According to r²SCAN on HSE06 geometries, the Hf-Ge pair (Hf$_{\mathrm{Al}}$–Ge$_{\mathrm{Al}}$) in α-aluminium oxide (charge -1, spin 1/2, about C3 symmetry, nucleus: Al with 6 O at 1.86 to 1.99 Å, 3.33 Å from the atom with the most spin) has a quadrupole coupling eQVzz/h of ²⁷Al of 2.39 MHz and a net spin on the atom (in its Voronoi cell) of 0.009 electrons.
At the DD-PBE0 level, diffusion of the B interstitial or interstitialcy in bulk diamond-cubic Si (charge +1) (remark: not checked against measurements; no finite-size charge correction) shows a migration barrier of 0.82 eV.
At the RPBE//rev-vdW-DF2 level, AlH(N(CH$_{3}$)$_{2}$) adsorbed on Al/Ru-terminated RuAl(110) (remark: the same calculation in rev-vdW-DF2 missed its lab check) shows a formation energy (against Al(s), CH4(g), NH3(g) and H2(g)) of 0.21 eV.
According to PBEsol on rescaled r²SCAN geometries, cleavage along the (100) plane of titanium disilicide (TiSi$_{2}$) (space group Cmcm) (C49 structure, axes a < c < b, a cut that shares one atomic plane's atoms between the two sides, with 1 Ti and 1 Si per cell outermost on one side and 1 Ti and 3 Si per cell on the other) (remark: not checked against measurements) has a relaxed work of separation (both faces together, in the 1×1 cell) of 4.55 J/m².